Simulation summary

compound & space group & functional & result \\
\hline
Ti2Au2C & R-3m & PBEsol & lowest optical phonon at the zone centre (negative if imaginary) 55.26 cm⁻¹; resistivity from phonons at 300 K (in the basal plane) 41.67 μΩ cm; resistivity from phonons at 300 K (along c) 30.07 μΩ cm; electron-phonon coupling constant λ 0.221; electrons' mean free path at 300 K 6.975 nm \\
Pb2SrHf2O7 & I4/mmm & HISS+SOC & calculated band gap 3.65 eV \\